Calculated properties

amorphous HfO2 with 6.7 OH/nm², reaction C2H5* + H2O → C2H6O + H* at a full inhibitor layer of iodoethane (bound by EtI → C2H5* + I*; 1.7 per nm²), in-plane cell area 1.19 nm² / r2SCAN+rVV10 (remark: one patch of a glass that a learned potential made) / Bader net atomic charge of the reacting C at the saddle point 0.21 e
bare W(110), reaction W(CO)6 → W(CO)5* + CO* at a full inhibitor layer of butanethiol (bound by BuSH → C4H9S* + ½ H2; 6.1 per nm²), less one molecule per cell,, 1.48 nm² cell, gas at 10 Pa / transition-state theory on rev-vdW-DF2//r2SCAN+rVV10 (remark: not checked against measurements; a structure isn't fully relaxed; an upper limit; from a constrained structure, not a true saddle; the reference layer relaxed to a lower form; the top may be a constrained point on the way into the layer; the true top may be higher; with estimated vibrations) / base-10 logarithm of the unimolecular rate constant from the adsorbed state in s⁻¹ at 250 °C -15.4
O-covered TiN(111) (1 ML O in the sites the next N layer would occupy), 1/3 of the O carrying H, reaction O-[C6H11]* + Ru(EtCp)2 → O-Ru(EtCp)* + [C6H11]EtCp (Ru(EtCp)2 = bis(ethylcyclopentadienyl)ruthenium) at a full inhibitor layer of 3-hexyne (bound by hexyne + H* → C6H11*; 3.1 per nm²), less one molecule per cell,, 1.62 nm² supercell, gas pressure 10 Pa / transition-state theory on r2SCAN+rVV10 (remark: not checked against measurements; a surface atom is drawn up, over an unknown barrier; from a constrained structure, not a true saddle; other bonds change too; the final products' energy is unknown; with estimated vibrations) / base-10 logarithm of the per-site net rate in s⁻¹ at 150 °C, assuming no competing reactions -58.9 / base-10 logarithm of the per-site net rate in s⁻¹ at 250 °C, assuming no competing reactions -47.8 / base-10 logarithm of the per-site net rate in s⁻¹ at 350 °C, assuming no competing reactions -40.3
bare Cu(111), reaction HfCl4 → HfCl3* + Cl* at a full inhibitor layer of p-toluidine (bound by toluidine → C7H8N* + ½ H2; 4.0 per nm²), 1.48 nm² cell / optB88-vdW//r2SCAN+rVV10 (remark: not checked against measurements; the inhibitors move aside, over an unknown barrier; the top may be a constrained point on the way into the layer) / transition-state energy relative to the separated reactants 0.67 eV / ΔE‡ shift of the TS level by the inhibitor (inhibited − uninhibited, best site on each) 1.38 eV